Simulation summary

HfInMn4 (space group No. 216)
functional: r²SCAN
reflectance (450 nm): 51 %
reflectance (550 nm): 57 %
reflectance (633 nm): 58 %
reflectance (650 nm): 58 %

NiRhSn2 (space group No. 26)
functional: r²SCAN
reflectance (450 nm): 49 %
reflectance (550 nm): 52 %
reflectance (633 nm): 56 %
reflectance (650 nm): 57 %

FrPPt (space group No. 14)
functional: r²SCAN+rVV10
reflectance (450 nm): 34 %
reflectance (550 nm): 37 %
reflectance (633 nm): 37 %
reflectance (650 nm): 37 %

ordered Mg1.5Zn0.5Pd (space group No. 123)
functional: r²SCAN
reflectance (450 nm): 73 %
reflectance (550 nm): 73 %
reflectance (633 nm): 73 %
reflectance (650 nm): 75 %

PdSnTm (space group No. 62)
functional: r²SCAN
reflectance (450 nm): 38 %
reflectance (550 nm): 46 %
reflectance (633 nm): 52 %
reflectance (650 nm): 52 %

CoNi2Sn4 (space group C2/m)
functional: r²SCAN
reflectance (450 nm): 47 %
reflectance (550 nm): 50 %
reflectance (633 nm): 54 %
reflectance (650 nm): 54 %

1T-SSeV
functional: r²SCAN+rVV10
reflectance (450 nm): 33 %
reflectance (550 nm): 45 %
reflectance (633 nm): 47 %
reflectance (650 nm): 46 %

CaPd6Sn (space group No. 187)
functional: r²SCAN
reflectance (450 nm): 50 %
reflectance (550 nm): 58 %
reflectance (633 nm): 61 %
reflectance (650 nm): 63 %

W3Mo (space group Immm)
functional: r²SCAN
reflectance (450 nm): 52 %
reflectance (550 nm): 57 %
reflectance (633 nm): 55 %
reflectance (650 nm): 55 %

TlInS (space group P21/m)
functional: r²SCAN+rVV10
reflectance (450 nm): 39 %
reflectance (550 nm): 46 %
reflectance (633 nm): 46 %
reflectance (650 nm): 46 %

Al3BaCu2 (space group No. 191)
functional: r²SCAN
reflectance (450 nm): 55 %
reflectance (550 nm): 66 %
reflectance (633 nm): 65 %
reflectance (650 nm): 64 %

Ca4Pt2Au (space group R-3m)
functional: r²SCAN
reflectance (450 nm): 42 %
reflectance (550 nm): 43 %
reflectance (633 nm): 45 %
reflectance (650 nm): 49 %

Ir3NiSc2 (space group No. 166)
functional: r²SCAN
reflectance (450 nm): 65 %
reflectance (550 nm): 66 %
reflectance (633 nm): 66 %
reflectance (650 nm): 66 %

Ca2GePt (space group No. 11)
functional: r²SCAN
reflectance (450 nm): 30 %
reflectance (550 nm): 44 %
reflectance (633 nm): 48 %
reflectance (650 nm): 49 %

AgAl3Pd12 (space group No. 123)
functional: r²SCAN
reflectance (450 nm): 58 %
reflectance (550 nm): 63 %
reflectance (633 nm): 64 %
reflectance (650 nm): 64 %

SrRuIrSn2 (space group P4/nmm)
functional: r²SCAN
reflectance (450 nm): 50 %
reflectance (550 nm): 58 %
reflectance (633 nm): 61 %
reflectance (650 nm): 60 %